Computed values

Compound  Symmetry  System  Functional  Remark  Result
Cu₄SnSiSe₂Te₄  Cm  -  PBEsol+D3  -  E_f -0.09 eV per atom
Sn3Ge5S3Te5  Pm  Sb substituting for Te (site 2 of 5), 20% Sb  N12  -  theoretical energy gap between occupied and unoccupied states 0.000 eV
SrCa₂Te₃  Immm  -  PBEsol  -  E_f -1.66 eV per atom
Y2PtGa2  C2/m  (010) surface, 4.3 Å film  r²SCAN  -  surface energy γ 1.49 J m-2
ordered GaAs₀.₈Sb₀.₂  I4̄  neutral interstitial As (Asᵢ), 40-atom supercell, referenced to the pure elements  r2SCAN+D4  doubtful: it includes the strain energy of another functional's geometry  E_form 3.31 eV
VWBC  Pm  -  r²SCAN  -  density 11.42 g/cm^3; mean nearest-neighbour (NN) spacing 2.022 angstrom; average distance from B to its 2 nearest neighbors 1.788 angstrom; average distance from C to its 2 nearest neighbors 1.788 angstrom
ordered PbS₀.₂Se₀.₈  I4/m  Ge atom occupying a Pb lattice site (Ge_Pb) (next to 2 S and 4 Se), site fraction 1/15  GW (G₀W₀@r2SCAN)  -  theoretical largest energy gap near the Fermi level 0.694 eV; theoretical energy gap between occupied and unoccupied states 0.694 eV
(110) Fe₅Co₃PdNi surface  P4mm  d_slab = 5.7 Å  vdW-DF  -  WF 4.54 eV
CuAgAl₂S₂Te₂  P1  -  HSE06  -  isotropic shear modulus μ (Hill approximation) 24.45 GPa; Young's modulus (Voigt–Reuss–Hill average) 64.30 GPa; CuAlSTe–AgAlSTe mixing energy (Cc endmembers as reference) 8.478 meV per atom; Poisson's ratio (Hill) 0.315; polycrystalline P-wave velocity 4.397 km s⁻¹; transverse acoustic velocity vT in polycrystalline form 2.284 km s⁻¹
(112̄0) DyAgPb surface  P6₃mc  d_slab = 4.8 Å  PBEsol  -  electronic DOS in a window of about ±0.2 eV centered on the Fermi energy 3.001 states/eV per atom; degree of spin polarisation around EF -78.64 %; maximum local spin moment 4.609 μB
RhAl₃S₆  R3̄  -  r²SCAN  -  mh* (harmonic average over directions) 2.421 m_e
(112̄0) BaVAsO₆ surface  P312  d_slab = 7.5 Å  HSE06  -  mean nearest-neighbour (NN) spacing 1.833 angstrom; slab thickness d between the centres of the outermost atoms 7.226 angstrom; shortest interatomic distance d_min 1.604 angstrom
(100) NbNi₂Al₅ surface  I4/mmm  d_slab = 7.9 Å  HISS  -  WF 4.42 eV
(110) La₂AuP₂O surface  C2/m  d_slab = 8.0 Å  HSE06  -  theoretical electronic band gap 0.82 eV
Bi₂Sb₄SeTe₈  C2/m  nanosheet, 2-layer stack  HSEsol  -  ionization potential 5.15 eV
ScTiIrNi  F-43m  (110) surface, 10.9 Å film  rev-vdW-DF2  -  WF 4.06 eV
LaYIn₆  P4/mmm  Sr atom occupying a La lattice site (Sr_La), site fraction 1/4  HSE06  -  ΔE_sub 1.10 eV
Pb₅SnS₃Se₃  P3m1  As atom occupying a S lattice site (As_S) (site 2 of 3), 16.7% As doping  r²SCAN  -  a-axis length 4.256 angstrom; unit cell dimension c 21.11 angstrom; average bond length at the dopant site (6 nearest neighbors) 2.946 angstrom; relative variation of the volume per atom -0.331 %
Mg₂Co₃CuO₈  R3m  Ir atom occupying a Co lattice site (Ir_Co), site fraction 1/6  r²SCAN  -  a-axis length 5.774 angstrom; unit cell dimension c 14.30 angstrom; average bond length at the dopant site (6 nearest neighbors) 1.994 angstrom; relative variation of the volume per atom 2.844 %
NbCoAl  Pnma  (010) surface, 7.7 Å film  r²SCAN  -  surface energy γ 2.27 J m-2
NaScIn₂Cl₆  R3  Cd atom occupying an In lattice site (Cd_In) (site 2 of 2), site fraction 1/8  r²SCAN  -  total spin moment per cell 1 μB; maximum local spin moment 0.496 μB
KLi2AcBi2  P-3m1  (11-20) surface, 7.3 Å film  PET-OMat-S (machine-learned potential)  -  surface energy γ 0.49 J m-2
Mg₃Se₂S  Cm  -  SevenNet-0 (machine-learned potential)  -  K0 48 GPa
MnAl (manganese aluminum)  Pm3̄m  (110)-oriented surface, d_slab = 10.3 Å  optB86b-vdW  -  net spin moment 1.32 μB/atom